First-principles data

When CH3O/t-MoSi2(112), Si-terminated surface (cell cross-section 1.24 nm^2) is calculated with RPBE//rev-vdW-DF2 (remark: not checked against measurements; the surface itself rearranges; at best metastable in rev-vdW-DF2; may be far too high, as forms that rebuild the surface were set aside), the mean formation energy per adsorbate at 12.1 per nm², referenced to CH4(g), H2O(g) and H2(g) is 1.70 eV. When Al adatom layer on Al/Ir-terminated IrAl(110) (cell cross-section 1.02 nm^2) is calculated with RPBE//rev-vdW-DF2 (remark: not checked against measurements; lies above a mixture of thinner and denser layers in rev-vdW-DF2), the average formation energy per adsorbate with respect to solid Al, 5.9 adsorbates/nm² is -0.44 eV and the average formation energy per adsorbate with respect to solid Al, 7.8 adsorbates/nm² is -0.40 eV. We ran r2SCAN+rVV10//rev-vdW-DF2 on an adsorption layer of OH on the (210) facet of HfSi (silicon termination, cell edges b < c < a) (cell cross-section 1.07 nm^2) (remark: not checked against measurements; the surface itself rearranges; at best metastable in rev-vdW-DF2) and found that its average formation energy per adsorbate at a coverage of 13.1 nm⁻², relative to gas-phase H2O and H2 is -1.01 eV and its average formation energy per adsorbate at a coverage of 15.0 nm⁻², relative to gas-phase H2O and H2 is -1.00 eV. When an adsorbate layer of NH2 on Si-terminated RhSi(011) with the MnP structure (axes c > a > b) (cell cross-section 1.58 nm^2) is calculated with r2SCAN+rVV10//rev-vdW-DF2 (remark: not checked against measurements; the surface itself rearranges; at best metastable in rev-vdW-DF2; may be far too high, as forms that rebuild the surface were set aside), the average formation energy per adsorbate at a coverage of 15.2 nm⁻², relative to gas-phase NH3 and H2 is 0.01 eV. When NH adlayer on the Al-terminated Al3Ti (110) facet (cell cross-section 1.4 nm^2) is calculated with rev-vdW-DF2 (remark: not checked against measurements; lies above a mixture of thinner and denser layers in rev-vdW-DF2), the average formation energy per adsorbate at a coverage of 6.4 nm⁻², relative to gas-phase NH3 and H2 is -0.87 eV, the average formation energy per adsorbate at a coverage of 8.6 nm⁻², relative to gas-phase NH3 and H2 is -0.82 eV and the average formation energy per adsorbate at a coverage of 10.7 nm⁻², relative to gas-phase NH3 and H2 is -0.80 eV. We ran RPBE//rev-vdW-DF2 on CH3C adsorbed on Rh(211) (cell cross-section 1.07 nm^2) and found that its average formation energy per adsorbate at a coverage of 0.9 nm⁻², relative to gas-phase CH4 and H2 is 1.58 eV, its average formation energy per adsorbate at a coverage of 2.8 nm⁻², relative to gas-phase CH4 and H2 is 1.68 eV, its average formation energy per adsorbate at a coverage of 3.7 nm⁻², relative to gas-phase CH4 and H2 is 1.73 eV, its average formation energy per adsorbate at a coverage of 5.6 nm⁻², relative to gas-phase CH4 and H2 is 1.84 eV, its average formation energy per adsorbate at a coverage of 7.5 nm⁻², relative to gas-phase CH4 and H2 is 2.00 eV and its average formation energy per adsorbate at a coverage of 8.4 nm⁻², relative to gas-phase CH4 and H2 is 2.14 eV. When CH3C adlayer on the Si-terminated TaSi2 (10-12) facet (cell cross-section 1.53 nm^2) is calculated with optB88-vdW//rev-vdW-DF2 (remark: not checked against measurements), the average formation energy per adsorbate at a coverage of 0.7 nm⁻², relative to gas-phase CH4 and H2 is 1.29 eV, the average formation energy per adsorbate at a coverage of 2.6 nm⁻², relative to gas-phase CH4 and H2 is 1.32 eV, the average formation energy per adsorbate at a coverage of 3.9 nm⁻², relative to gas-phase CH4 and H2 is 1.43 eV, the average formation energy per adsorbate at a coverage of 4.6 nm⁻², relative to gas-phase CH4 and H2 is 1.56 eV, the average formation energy per adsorbate at a coverage of 6.5 nm⁻², relative to gas-phase CH4 and H2 is 1.80 eV and the average formation energy per adsorbate at a coverage of 9.2 nm⁻², relative to gas-phase CH4 and H2 is 2.09 eV. We ran optB88-vdW//rev-vdW-DF2 on an adlayer of SiF on Si-terminated PtSi(011) (axes b < a < c) (1.58 nm² cell) (remark: not checked against measurements; the surface itself rearranges) and found that its mean formation energy per adsorbate at 10.8 per nm², referenced to HF(g), SiH4(g) and H2(g) is -1.39 eV. We ran optB88-vdW//rev-vdW-DF2 on an adlayer of N(CH3)2 on Si-terminated tetragonal WSi2(112) (1.24 nm² cell) (remark: not checked against measurements) and found that its mean formation energy per adsorbate at 0.8 per nm², referenced to CH4(g), NH3(g) and H2(g) is 0.48 eV, its mean formation energy per adsorbate at 1.6 per nm², referenced to CH4(g), NH3(g) and H2(g) is 0.45 eV, its mean formation energy per adsorbate at 2.4 per nm², referenced to CH4(g), NH3(g) and H2(g) is 0.49 eV, its mean formation energy per adsorbate at 3.2 per nm², referenced to CH4(g), NH3(g) and H2(g) is 0.51 eV, its mean formation energy per adsorbate at 4.0 per nm², referenced to CH4(g), NH3(g) and H2(g) is 0.56 eV and its mean formation energy per adsorbate at 4.8 per nm², referenced to CH4(g), NH3(g) and H2(g) is 0.65 eV. When atomic Cl adlayer on Al/Rh-terminated RhAl(110) (cell cross-section 1.01 nm^2) is calculated with optB88-vdW//rev-vdW-DF2 (remark: not checked against measurements; the surface itself rearranges), the average formation energy per adsorbed species at 9.9 per square nanometre, relative to Cl2 in the gas phase is -1.75 eV. We ran rev-vdW-DF2 on atomic phosphorus adsorbed as a layer on Mo(110) (cell cross-section 1.12 nm^2) (remark: at best metastable in rev-vdW-DF2; a forced packing, past saturation) and found that its average formation energy per adsorbate at a coverage of 17.8 nm⁻², relative to gas-phase PH3 and H2 is -0.96 eV. We ran optB88-vdW//rev-vdW-DF2 on the CH3CH(CH3)O/C54-TiSi2(131) adlayer (Si/Ti-terminated substrate, axes a < b < c) (cell cross-section 1.11 nm^2) (remark: not checked against measurements; a forced packing, past saturation) and found that its mean formation energy per adsorbate at 6.3 per nm², referenced to CH4(g), H2O(g) and H2(g) is 1.18 eV. We ran rev-vdW-DF2 on the OH(ads) layer on NiSi(010) (Ni/Si-term., b < a < c) (cell cross-section 1.16 nm^2) (remark: not checked against measurements; at best metastable in rev-vdW-DF2; lies above a mixture of thinner and denser layers in rev-vdW-DF2) and found that its average formation energy per adsorbate at a coverage of 7.8 nm⁻², relative to gas-phase H2O and H2 is -1.22 eV. We ran rev-vdW-DF2 on C2H5 adsorbed on Ir(111) (cell cross-section 1.03 nm^2) (remark: a forced packing, past saturation) and found that its average formation energy per adsorbate at a coverage of 9.7 nm⁻², relative to gas-phase CH4 and H2 is 1.98 eV. We ran RPBE//rev-vdW-DF2 on BH adsorbed on W(110) (cell cross-section 1.14 nm^2) and found that its average formation energy per adsorbate at a coverage of 0.9 nm⁻², relative to gas-phase BH3 and H2 is -1.70 eV, its average formation energy per adsorbate at a coverage of 5.3 nm⁻², relative to gas-phase BH3 and H2 is -1.83 eV, its average formation energy per adsorbate at a coverage of 7.9 nm⁻², relative to gas-phase BH3 and H2 is -1.77 eV, its average formation energy per adsorbate at a coverage of 14.1 nm⁻², relative to gas-phase BH3 and H2 is -1.70 eV, its average formation energy per adsorbate at a coverage of 16.7 nm⁻², relative to gas-phase BH3 and H2 is -1.54 eV and its average formation energy per adsorbate at a coverage of 19.3 nm⁻², relative to gas-phase BH3 and H2 is -1.39 eV. We ran rev-vdW-DF2 on CH3C adlayer on the Al-terminated RuAl (100) facet (cell cross-section 1.07 nm^2) (remark: not checked against measurements) and found that its average formation energy per adsorbate at a coverage of 7.4 nm⁻², relative to gas-phase CH4 and H2 is 2.75 eV and its average formation energy per adsorbate at a coverage of 8.4 nm⁻², relative to gas-phase CH4 and H2 is 2.79 eV. We ran RPBE//rev-vdW-DF2 on CN adsorbed on Ru(10-11) (cell cross-section 0.93 nm^2) and found that its mean formation energy per adsorbate at 9.7 per nm², referenced to CH4(g), NH3(g) and H2(g) is 2.76 eV and its mean formation energy per adsorbate at 10.8 per nm², referenced to CH4(g), NH3(g) and H2(g) is 2.97 eV. We ran r2SCAN+rVV10//rev-vdW-DF2 on an adlayer of atomic H on Al/Sc-terminated Al3Sc(111) (1.16 nm² cell) (remark: not checked against measurements) and found that its average formation energy per adsorbed species at 0.9 per square nanometre, relative to H2 in the gas phase is -0.51 eV, its average formation energy per adsorbed species at 3.4 per square nanometre, relative to H2 in the gas phase is -0.47 eV, its average formation energy per adsorbed species at 6.9 per square nanometre, relative to H2 in the gas phase is -0.42 eV, its average formation energy per adsorbed species at 10.3 per square nanometre, relative to H2 in the gas phase is -0.34 eV, its average formation energy per adsorbed species at 13.8 per square nanometre, relative to H2 in the gas phase is -0.28 eV and its average formation energy per adsorbed species at 17.2 per square nanometre, relative to H2 in the gas phase is -0.17 eV. We ran r2SCAN+rVV10//rev-vdW-DF2 on an adlayer of Al(CH3) on Pt(111) (1.29 nm² cell) (remark: not checked against measurements) and found that its average formation energy per adsorbed species at 9.3 per square nanometre, referred to solid aluminum and the gases CH4 and H2 is -1.66 eV and its average formation energy per adsorbed species at 10.1 per square nanometre, referred to solid aluminum and the gases CH4 and H2 is -1.51 eV. When CHC adlayer on the Si-terminated CoSi2 (111) facet (cell cross-section 1.12 nm^2) is calculated with r2SCAN+rVV10//rev-vdW-DF2 (remark: not checked against measurements), the average formation energy per adsorbate at a coverage of 8.1 nm⁻², relative to gas-phase CH4 and H2 is 3.83 eV. When an adlayer of SiH on Si-terminated NbSi2(10-12) (1.53 nm² cell) is calculated with r2SCAN+rVV10//rev-vdW-DF2 (remark: not checked against measurements), the average formation energy per adsorbate at a coverage of 0.7 nm⁻², relative to gas-phase SiH4 and H2 is -0.78 eV, the average formation energy per adsorbate at a coverage of 2.0 nm⁻², relative to gas-phase SiH4 and H2 is -0.83 eV, the average formation energy per adsorbate at a coverage of 3.9 nm⁻², relative to gas-phase SiH4 and H2 is -0.80 eV, the average formation energy per adsorbate at a coverage of 5.9 nm⁻², relative to gas-phase SiH4 and H2 is -0.69 eV, the average formation energy per adsorbate at a coverage of 7.8 nm⁻², relative to gas-phase SiH4 and H2 is -0.58 eV and the average formation energy per adsorbate at a coverage of 9.8 nm⁻², relative to gas-phase SiH4 and H2 is -0.47 eV. We ran optB88-vdW//rev-vdW-DF2 on CN adsorbed on Ni(111) (cell cross-section 0.85 nm^2) (remark: not checked against measurements; the surface itself rearranges; at best metastable in rev-vdW-DF2) and found that its mean formation energy per adsorbate at 10.6 per nm², referenced to CH4(g), NH3(g) and H2(g) is 2.79 eV. We ran RPBE//rev-vdW-DF2 on SiF adlayer on the Si-terminated Mo5Si3 (110) facet (cell cross-section 1.01 nm^2) (remark: not checked against measurements; at best metastable in rev-vdW-DF2) and found that its mean formation energy per adsorbate at 10.9 per nm², referenced to HF(g), SiH4(g) and H2(g) is -0.77 eV and its mean formation energy per adsorbate at 12.9 per nm², referenced to HF(g), SiH4(g) and H2(g) is -0.57 eV. We ran RPBE//rev-vdW-DF2 on Al adatom layer on Al/Ni-terminated NiAl(110) (cell cross-section 0.94 nm^2) (remark: not checked against measurements; lies above a mixture of thinner and denser layers in rev-vdW-DF2) and found that its average formation energy per adsorbate with respect to solid Al, 4.3 adsorbates/nm² is 0.02 eV, its average formation energy per adsorbate with respect to solid Al, 6.4 adsorbates/nm² is -0.07 eV, its average formation energy per adsorbate with respect to solid Al, 8.5 adsorbates/nm² is -0.13 eV and its average formation energy per adsorbate with respect to solid Al, 10.7 adsorbates/nm² is -0.16 eV. We ran rev-vdW-DF2 on atomic Cl adlayer on Al/Co-terminated CoAl(110) (cell cross-section 0.91 nm^2) (remark: not checked against measurements; the surface itself rearranges) and found that its average formation energy per adsorbed species at 11.0 per square nanometre, relative to Cl2 in the gas phase is -1.76 eV. We ran r2SCAN+rVV10//rev-vdW-DF2 on an adlayer of atomic Ta on Al-terminated Al3Ta(110) (1.4 nm² cell) (remark: not checked against measurements) and found that its average formation energy per adsorbate with respect to solid Ta, 0.7 adsorbates/nm² is 2.41 eV and its average formation energy per adsorbate with respect to solid Ta, 17.2 adsorbates/nm² is 0.70 eV. We ran r2SCAN+rVV10//rev-vdW-DF2 on atomic I adlayer on Hf/N-terminated HfN(100) (cell cross-section 1.03 nm^2) (remark: not checked against measurements; lies above a mixture of thinner and denser layers in rev-vdW-DF2; the program warned about an electronic state) and found that its average formation energy per adsorbed species at 6.8 per square nanometre, relative to I2 in the gas phase is -2.41 eV. When the SiCl* adlayer on Si-terminated ZrSi2(021) (cell axes c < a < b) (cell cross-section 0.92 nm^2) is calculated with optB88-vdW//rev-vdW-DF2 (remark: not checked against measurements), the mean formation energy per adsorbate at 1.1 per nm², referenced to SiH4(g), HCl(g) and H2(g) is -1.60 eV, the mean formation energy per adsorbate at 2.2 per nm², referenced to SiH4(g), HCl(g) and H2(g) is -1.45 eV, the mean formation energy per adsorbate at 3.3 per nm², referenced to SiH4(g), HCl(g) and H2(g) is -1.45 eV, the mean formation energy per adsorbate at 5.5 per nm², referenced to SiH4(g), HCl(g) and H2(g) is -1.28 eV, the mean formation energy per adsorbate at 6.6 per nm², referenced to SiH4(g), HCl(g) and H2(g) is -1.24 eV and the mean formation energy per adsorbate at 7.6 per nm², referenced to SiH4(g), HCl(g) and H2(g) is -1.19 eV. When CHC* on Al-terminated γ-TiAl(110) (cell cross-section 1.37 nm^2) is calculated with r2SCAN+rVV10//rev-vdW-DF2 (remark: not checked against measurements; the slab's lower magnetic state isn't used), the average formation energy per adsorbate at a coverage of 0.7 nm⁻², relative to gas-phase CH4 and H2 is 2.32 eV, the average formation energy per adsorbate at a coverage of 2.9 nm⁻², relative to gas-phase CH4 and H2 is 2.33 eV, the average formation energy per adsorbate at a coverage of 4.4 nm⁻², relative to gas-phase CH4 and H2 is 2.53 eV, the average formation energy per adsorbate at a coverage of 5.8 nm⁻², relative to gas-phase CH4 and H2 is 2.70 eV and the average formation energy per adsorbate at a coverage of 7.3 nm⁻², relative to gas-phase CH4 and H2 is 2.95 eV. We ran r2SCAN+rVV10//rev-vdW-DF2 on an adsorption layer of CH3CH(CH3)O on the (210) facet of TiSi (silicon termination, cell edges b < c < a) (cell cross-section 0.97 nm^2) (remark: not checked against measurements) and found that its mean formation energy per adsorbate at 1.0 per nm², referenced to CH4(g), H2O(g) and H2(g) is 0.95 eV, its mean formation energy per adsorbate at 2.1 per nm², referenced to CH4(g), H2O(g) and H2(g) is 0.89 eV, its mean formation energy per adsorbate at 3.1 per nm², referenced to CH4(g), H2O(g) and H2(g) is 0.90 eV, its mean formation energy per adsorbate at 4.1 per nm², referenced to CH4(g), H2O(g) and H2(g) is 0.91 eV and its mean formation energy per adsorbate at 5.1 per nm², referenced to CH4(g), H2O(g) and H2(g) is 1.21 eV. When the Cp-covered NiSi2(111) surface terminated by Si (cell cross-section 1.54 nm^2) is calculated with r2SCAN+rVV10//rev-vdW-DF2 (remark: not checked against measurements; a forced packing, past saturation), the average formation energy per adsorbate at a coverage of 5.9 nm⁻², relative to gas-phase CH4 and H2 is 6.92 eV. When Si/CoSi(100) adlayer system with atomic Si on the mixed Co/Si termination (cell cross-section 1.17 nm^2) is calculated with RPBE//rev-vdW-DF2 (remark: not checked against measurements; lies above a mixture of thinner and denser layers in rev-vdW-DF2), the average formation energy per adsorbate at a coverage of 5.1 nm⁻², relative to gas-phase SiH4 and H2 is -0.14 eV, the average formation energy per adsorbate at a coverage of 7.7 nm⁻², relative to gas-phase SiH4 and H2 is -0.13 eV and the average formation energy per adsorbate at a coverage of 10.2 nm⁻², relative to gas-phase SiH4 and H2 is -0.13 eV.